DFT results

Ba4Ir3O10 (Cmce) | r2SCAN | L*: 42 | CIELAB a* (+ red, − green): -7 | CIELAB b*: -8 | chroma C*: 11
monoclinic FeU₂S₅ (C2/c) | r2SCAN | hole effective mass at 7° from the normal to the ab plane: 3.0 m_e | hole effective mass at 7° from the a axis: 3.6 m_e | effective mass of holes in the b direction: 11 m_e